Computed values

## gas-phase reaction NH2I → NH2 + I
r2SCAN-D4//PBE0-D3(BJ) results
remark: not checked against measurements
bond strength as the dissociation enthalpy at T = 298 K: 168.6 kJ mol⁻¹

## amorphous InGaZnO4 (cooled at 3 K/ps), In atom (bonded to 6 O; 3.39 Å from the defect) at an O vacancy holding two H (charge +2; as one H on metal and a hydroxyl; the missing O was bonded to 1 In, 1 Ga and 2 Zn; nearest metals Ga at 1.9 Å, Zn at 2.1 Å, Zn at 2.5 Å, In at 2.6 Å and Ga at 3.5 Å)
HSE06 on r2SCAN geometries results
remark: such values missed their lab check, which had only other elements; a learned potential made the glass; includes a lasting rearrangement of the glass
¹¹⁵In quadrupolar coupling constant C_Q: 257 MHz

## diamond cubic Si in Fd-3m, Sb on Si's site next to interstitial F, charge 0, C3v symmetry, atom: the defect's F, with 1 Si as neighbours
r²SCAN results
on-site IFC along the stiffest principal axis (rest of the lattice fixed): 12.6 eV/Å²
second-largest eigenvalue of the single-atom Hessian (all other atoms frozen): 4.74 eV/Å²
self-force constant along the softest principal axis with the rest of the lattice frozen: 4.64 eV/Å²

## 4H-SiC in P6_3mc, F interstitial complexed with the O interstitial, 4H polytype, charge 0, spin 1/2, about Cs symmetry, nucleus: Si with 1 O at 1.75 Å, 1 F at 1.80 Å and 3 C at 1.89 Å, 2.72 Å from the atom with the most spin
HSE results
remark: this charge is never the stable one
local spin population from Voronoi analysis: 0.018 electrons
spin-up minus spin-down s occupation in the atom's PAW sphere: 0.005 electrons
spin-up minus spin-down p occupation in the atom's PAW sphere: 0.011 electrons
d-orbital spin population in the atom's PAW sphere: 0.004 electrons

## freestanding Hf0.5Zr0.5O2 membrane with (111) faces and 3 cation layers, derived from the polar oIII polymorph (Pca2_1), polar axis c, Hf and Zr in alternate planes, in-plane lattice relaxed, with areas as cut, bare
r2SCAN+rVV10 results
remark: not checked against measurements
interlayer separation Δz between cation planes 1 and 2 (plane 1 at the positive polar surface): 3.028 Å
interlayer separation Δz between cation planes 2 and 3 (plane 1 at the positive polar surface): 3.028 Å

## amorphous Al2O3 with 7.2 F/nm², reaction Al* + 3 F* + HCl(g) → Al vacancy + AlF2Cl(g) + HF(g) at a top Al atom (originally bonded to 2 O and 2 F), cell area 1.11 nm²
ωB97M-V//r2SCAN+rVV10 results
remark: r2SCAN+rVV10 missed its lab check on which materials etch; one patch of a glass that a learned potential made; the surface is metastable, as it has a lower form
overall energy of reaction per atom etched: 3.37 eV

## InP, As substituting for In, charge state q = 0
r²SCAN results
isotropic on-site force constant of As: 7.1 eV/Å²

## Sc-doped rocksalt GaN with 33.3% of the cation sites substituted, fully relaxed, single Ga32Sc16N48 SQS
LDA results
remark: the same calculation in r2SCAN+rVV10 missed its lab check
total energy difference with respect to the wurtzite phase: 301.1 meV per formula unit